When a (112̄0)-oriented surface of MgIn₆Sn₂ (space group P3̄m1) (10.3-Å-thick slab) is calculated with PBEsol, the mean nearest-neighbor separation is 3.134 Å, the slab thickness between the outermost nuclei is 7.859 Å and the shortest interatomic distance is 3.047 Å.
When BaSrSn₂N₄ (space group I4̄) is calculated with PBEsol, the elastic stiffness constant C44 is 44.87 GPa, the Poisson's ratio (Hill) is 0.346, the aggregate compressional wave velocity VP is 4.549 km s⁻¹, the vt (polycrystal) is 2.205 km s⁻¹ and the θD from the mean sound velocity is 284.2 K.
When a (110)-oriented surface of Fr₃FeF₆ (space group Fm3̄m) (10.1-Å-thick slab) is calculated with HSE06, the mean nearest-neighbor separation is 2.278 Å, the slab thickness between the outermost nuclei is 9.164 Å and the shortest interatomic distance is 1.909 Å.
When a (010) film of Ti5In (about 12 Å thick, with Nb for the outermost Ti) is calculated with PBEsol, the WF is 4.78 eV.
We ran WC on a (100)-oriented surface of CaAu₂GaGe (space group P4/nmm) (6.4-Å-thick slab) (remark: doubtful: it includes the strain energy of another functional's geometry) and found that its surface energy is 0.99 J m⁻².
When an ultrathin sheet of InAt₃ (space group C2/m) (1L) is calculated with MS-B86bl, the ionization potential is 5.78 eV.
When a (110)-oriented surface of Al₂CS (space group I4̄2d) (7.1-Å-thick slab) is calculated with WC, the E_vac − E_CBM is 3.72 eV.
We ran PET-OMAD-S (machine-learned potential) on Ga6Al2P5Sb3 (space group R3m) and found that its GH is 33.51 GPa, its Young's modulus E in the Hill approximation is 85.74 GPa, its elastic stiffness constant C11 is 110.5 GPa, its elastic stiffness constant C12 is 42.15 GPa, its elastic stiffness constant C13 is 36.44 GPa and its elastic stiffness constant C33 is 132.9 GPa.